According to PW6B95-D3(BJ)//ωB97X-D3(BJ), the reactant complex (RC) of the protolysis Pt(CH2CHCH2)2(g) + HCOOH(g) → Pt(CH2CHCH2)(HCOO)(g) + CH3CHCH2(g) (in the singlet electronic state) (remark: not checked against measurements) has an enthalpy at 298 K relative to the separated reactants of -28.2 kJ/mol.
According to r2SCAN-D4//ωB97X-D3(BJ), the product complex of the gas-phase reaction Hf(CH3O)3Cp + Si(OH)(CH3)(OSiH3)2 → Hf(OSi(CH3)(OSiH3)2)(CH3O)2Cp + CH3OH (singlet; second reactant: a molecular model of a silanol beside a methyl; surface modeled: a low-k organosilicate) (remark: not checked against measurements) has an enthalpy at 298 K relative to the separated reactants of -78.4 kJ/mol.
According to PBE0-D3(BJ)//ωB97X-D3(BJ), the reactant complex of the gas-phase abstraction SnCl2 + SiH3 → SnCl + SiH3Cl (doublet) (remark: not checked against measurements) has an enthalpy at 298 K relative to the separated reactants of -89.6 kJ/mol.
According to r2SCAN-D4//ωB97X-D3(BJ), the reactant complex of the gas-phase ligand exchange Ru(Me-amd)2(CO)2 + BH3 → RuH(Me-amd)(CO)2 + BH2N(C(CH3)(NCH3))(CH3) (singlet; Me-amd: N,N'-dimethylacetamidinate) (remark: not checked against measurements) has an enthalpy at 298 K relative to the separated reactants of -122.8 kJ/mol.
According to PBE0-D3(BJ)//ωB97X-D3(BJ), the reactant complex of the gas-phase protolysis WH2Cp2 + HCOOH → WH2(HCOO)Cp + CpH (in the singlet electronic state) (remark: not checked against measurements) has an enthalpy at 298 K relative to the separated reactants of -42.2 kJ/mol.
According to PW6B95-D3(BJ)//ωB97X-D3(BJ), the pre-reactive complex of the abstraction In(CH3)3 + CH3 → In(CH2)(CH3)2 + CH4 in the gas phase (multiplicity: doublet) (remark: not checked against measurements) has an enthalpy at 298 K relative to the separated reactants of -18.3 kJ/mol.
At the r2SCAN-D4//ωB97X-D3(BJ) level, the reactant complex of the gas-phase protolysis PtCl2(CO)2 + CH3CH(CH3)OH → Pt(CH3CH(CH3)O)Cl(CO)2 + HCl (singlet) (remark: not checked against measurements) shows an enthalpy at 298 K relative to the separated reactants of -27.4 kJ/mol.
At the PW6B95-D3(BJ)//ωB97X-D3(BJ) level, the product complex of the gas-phase ligand exchange Ru(Me-amd)2(CO)2 + Al(CH3)3 → Ru(Me-amd)(CH3)(CO)2 + Al(Me-amd)(CH3)2 (singlet; Me-amd: N,N'-dimethylacetamidinate) (remark: not checked against measurements) shows an enthalpy at 298 K relative to the separated reactants of -178.5 kJ/mol.
According to r2SCAN-D4//ωB97X-D3(BJ), the pre-reaction complex of the gas-phase reaction Al(CH3)3 + SiH3OH → Al(OSiH3)(CH3)2 + CH4 (singlet; second reactant: a molecular model of a lone silanol, in its smallest model; surface modeled: silica) (remark: not checked against measurements) has an enthalpy at 298 K relative to the separated reactants of -67.1 kJ/mol.
According to r2SCAN-D4//ωB97X-D3(BJ), a reaction intermediate of IrCl(CO)3(g) + SiH4(g) → Ir(SiH3)(CO)3(g) + HCl(g) (singlet, with only the breaking Ir–Cl and forming Ir–Si bonds present among the reacting bonds) (remark: not checked against measurements) has an enthalpy at 298 K relative to the separated reactants of -50.5 kJ/mol.
According to PW6B95-D3(BJ)//ωB97X-D3(BJ), the reactant complex of the gas-phase protolysis ZnCl2 + HN(CH3)2 → Zn(N(CH3)2)Cl + HCl (in the singlet electronic state) (remark: not checked against measurements) has an enthalpy at 298 K relative to the separated reactants of -101.5 kJ/mol.
At the ωB97M-V//ωB97X-D3(BJ) level, a reaction intermediate of TiF4 + AlI3 → TiF3I + AlFI2 (ligand exchange, gas phase) (spin multiplicity 1, containing both the breaking and the forming bonds) (remark: not checked against measurements) shows an enthalpy at 298 K relative to the separated reactants of -66.1 kJ/mol.